| crystal | space group | theory | incompressibility [GPa] |
|---|---|---|---|
| ordered Ge₀.₇₅Si₀.₂₅O₂ | Pmmm, no. 47 | DFT (r2SCAN) | 265 |